largely disordered AlMg electrode on amorphous ZrO2, interfacial oxygen 4.5 nm⁻² by DFT (r2SCAN) (remark: a learned potential made the glass; this method failed its lab check) -> effective gate work function φm,eff 3.446 eV
La3Ru electrode on amorphous Al2O3 by DFT (r2SCAN) (remark: a learned potential made the glass; this method failed a lab check: effective work function on HfO₂) -> effective gate work function φm,eff 3.404 eV
La3Zr electrode on amorphous Al2O3 by DFT (r2SCAN) (remark: a learned potential made the glass; this method failed a lab check: effective work function on HfO₂) -> effective gate work function φm,eff 3.383 eV
crystalline Ta3TiC4 electrode on amorphous HfO2, interfacial oxygen 4.5 nm⁻² by DFT (r2SCAN) (remark: a learned potential made the glass; this method failed its lab check) -> effective gate work function φm,eff 5.827 eV
Be3Hf electrode on amorphous Al2O3 by DFT (r2SCAN) (remark: a learned potential made the glass; this method failed a lab check: effective work function on HfO₂) -> effective gate work function φm,eff 3.742 eV
W3Ta electrode on amorphous ZrO2 by DFT (r2SCAN) (remark: a learned potential made the glass; this method failed a lab check: effective work function on HfO₂) -> effective gate work function φm,eff 3.948 eV
In3Si electrode on amorphous HfO2 by DFT (r2SCAN) (remark: a learned potential made the glass; this method failed a lab check: effective work function on HfO₂) -> effective gate work function φm,eff 3.964 eV
largely disordered PbSr electrode on amorphous ZrO2, interfacial oxygen 7 nm⁻² by DFT (r2SCAN) (remark: a learned potential made the glass; this method failed its lab check) -> effective gate work function φm,eff 4.179 eV
crystalline Y electrode on amorphous ZrO2, interfacial oxygen 4.5 nm⁻² by DFT (r2SCAN) (remark: a learned potential made the glass; this method failed its lab check) -> effective gate work function φm,eff 3.314 eV
Pt3Ir electrode on amorphous HfSiO4 by DFT (r2SCAN) (remark: a learned potential made the glass; this method failed a lab check: effective work function on HfO₂) -> effective gate work function φm,eff 5.366 eV
W3Ni electrode on amorphous Al2O3 by DFT (r2SCAN) (remark: a learned potential made the glass; this method failed a lab check: effective work function on HfO₂) -> effective gate work function φm,eff 4.155 eV
largely disordered Pb3Ir electrode on amorphous Al2O3, interfacial oxygen 4.5 nm⁻² by DFT (r2SCAN) (remark: a learned potential made the glass; this method failed its lab check) -> effective gate work function φm,eff 4.563 eV
Pb3Mo electrode on amorphous Al2O3 by DFT (r2SCAN) (remark: a learned potential made the glass; this method failed a lab check: effective work function on HfO₂) -> effective gate work function φm,eff 4.061 eV
crystalline Be electrode on amorphous Al2O3 by DFT (r2SCAN) (remark: a learned potential made the glass; this method failed its lab check) -> effective gate work function φm,eff 4.438 eV
crystalline VWC2 electrode on amorphous HfO2, interfacial oxygen 7 nm⁻² by DFT (r2SCAN) (remark: a learned potential made the glass; this method failed its lab check) -> effective gate work function φm,eff 4.678 eV
Cr3V electrode on amorphous ZrO2 by DFT (r2SCAN) (remark: a learned potential made the glass; this method failed a lab check: effective work function on HfO₂) -> effective gate work function φm,eff 3.962 eV